According to ωB97M-V//ωB97X-D3(BJ), gaseous SiMe2Br (name: bromodimethylsilicon) has a contribution of silicon 3p atomic orbitals to the molecular orbital that loses an electron on vertical ionization of 53 %, a contribution of silicon 3s atomic orbitals to the molecular orbital that loses an electron on vertical ionization of 14 %, a contribution of bromine 4p atomic orbitals to the molecular orbital that loses an electron on vertical ionization of 13 %, a contribution of carbon 2p atomic orbitals to the molecular orbital that loses an electron on vertical ionization of 7 %, a contribution of hydrogen 1s atomic orbitals to the molecular orbital that loses an electron on vertical ionization of 7 % and an RMS radius of the orbital vacated by vertical ionization of 1.8 Å. According to ωB97M-V//ωB97X-D3(BJ), gaseous Si(vinyl)F2 (name: difluoro(vinyl)silicon) has a contribution of silicon 3p atomic orbitals to the molecular orbital that loses an electron on vertical ionization of 41 %, a contribution of silicon 3s atomic orbitals to the molecular orbital that loses an electron on vertical ionization of 23 %, a contribution of carbon 2p atomic orbitals to the molecular orbital that loses an electron on vertical ionization of 14 %, a contribution of fluorine 2p atomic orbitals to the molecular orbital that loses an electron on vertical ionization of 12 %, a fraction of the orbital vacated by vertical ionization not spanned by the occupied free-atom shells of 6 % and an RMS radius of the orbital vacated by vertical ionization of 1.7 Å. At the ωB97M-V//ωB97X-D3(BJ) level, gaseous SiMe2Ph (name: dimethyl(phenyl)silicon) shows a contribution of silicon 3p atomic orbitals to the molecular orbital that loses an electron on vertical ionization of 60 %, a contribution of carbon 2p atomic orbitals to the molecular orbital that loses an electron on vertical ionization of 19 %, a contribution of silicon 3s atomic orbitals to the molecular orbital that loses an electron on vertical ionization of 10 %, a contribution of hydrogen 1s atomic orbitals to the molecular orbital that loses an electron on vertical ionization of 7 % and an RMS radius of the orbital vacated by vertical ionization of 2.1 Å. According to ωB97M-V//ωB97X-D3(BJ), gaseous SiFClI (name: chlorofluoroiodosilyl radical) has a contribution of silicon 3p atomic orbitals to the molecular orbital that loses an electron on vertical ionization of 30 %, a contribution of silicon 3s atomic orbitals to the molecular orbital that loses an electron on vertical ionization of 25 %, a contribution of iodine 5p atomic orbitals to the molecular orbital that loses an electron on vertical ionization of 24 %, a contribution of chlorine 3p atomic orbitals to the molecular orbital that loses an electron on vertical ionization of 12 %, a contribution of fluorine 2p atomic orbitals to the molecular orbital that loses an electron on vertical ionization of 5 % and a fraction of the orbital vacated by vertical ionization not spanned by the occupied free-atom shells of 5 %.